{"compound": "amorphous SiO2 surface bearing 4.1 OH groups per nm²", "system": "reaction O-H* + O-SiMe2(NMe2)* → (O)2SiMe2* + HNMe2 (later ligand exchange; following O-H* + SiMe2(NMe2)2 → O-SiMe2(NMe2)* + HNMe2; the grafted Si is bonded to one O of the surface), 1.45 nm² cell", "method": "r²SCAN+rVV10", "remark": "this method missed its lab check on barriers; a lower path may exist; one patch of a glass that a learned potential made", "energy barrier [eV]": 0.82, "barrier for the back reaction of the adsorbed products [eV]": 0.94}
{"compound": "H-covered Si(001)-2×1", "system": "reaction SiCl2(g) + H* → SiHCl2* (insertion in a surface bond) at a surface Si atom, 2.36 nm² cell", "method": "ωB97M-V//r²SCAN+rVV10", "remark": "not checked against measurements", "activation energy with respect to the adsorbed reactant [eV]": 0.81, "TS energy vs. separated reactants [eV]": 0.26, "backward reaction barrier [eV]": 2.09, "overall energy barrier (largest rise from any state to a later one) [eV]": 0.81}
{"compound": "Cl-covered Si(001)-2×1", "system": "reaction SiH2(g) + Cl* → SiH2Cl* (insertion in a surface bond) at a surface Ge atom next to Ge, 2.36 nm² cell", "method": "r²SCAN+rVV10", "remark": "not checked against measurements; a lower path may exist", "activation energy with respect to the adsorbed reactant [eV]": 0.02, "backward reaction barrier [eV]": 1.47}
{"compound": "a-Si3N4 surface bearing 4.3 NH2 groups and 4.3 NH groups per nm²", "system": "reaction EtSH → SEt* + H* (by S-H scission, opening one of the surface's Si-N bonds; EtSH = ethanethiol), 1.16 nm² cell", "method": "HSE06-D3(BJ)//r²SCAN+rVV10", "remark": "r2SCAN+rVV10 missed its lab check on barriers; its edge-sharing tetrahedra may be unusually reactive; one patch of a glass that a learned potential made; the slab has a lower form", "energy barrier with respect to the adsorbed state [eV]": 0.78, "apparent activation energy relative to the separated reactants [eV]": 0.02}